First-principles data

At the r2SCAN+rVV10 level, V$_{Na}$[0] in K$_3$NaZn$_2$Sn$_2$ (Pm, #6) (32-atom host supercell) (remark: doubtful: the moment doesn't fit the electron count, so bands are partly filled on this k-mesh) shows a total spin moment m$_s$ of the cell of 0.750 μ_B and a largest local magnetic moment (spin contribution) of 0.108 μ_B.